* Pd on Hf's site in amorphous Hf41Si11N48, mean over sites: RPBE on r2SCAN geometries (remark: not checked against measurements; a learned potential made the glass; other atoms move most in some hops; some hops don't start from their lowest state; only 1 site gave a value; sites were chosen for an easy hop of the host's atom) activation energy of the vacancy hop relative to that of Hf itself (difference in barriers minus vacancy binding) -0.21 eV